First-principles data

According to r2SCAN, RuO3 (ruthenium trioxide) (Ama2, #40) has a ρ_calc of 4.14 g/cm^3 and a cohesive energy E_c of 4.33 eV per atom.

At the r2SCAN level, Ag2HfO3 (silver hafnium oxide) (P31m, #157) shows a ρ_calc of 8.06 g/cm^3, an E_hull (compound itself excluded from the hull) of 53 meV per atom and a cohesive energy E_c of 5.36 eV per atom.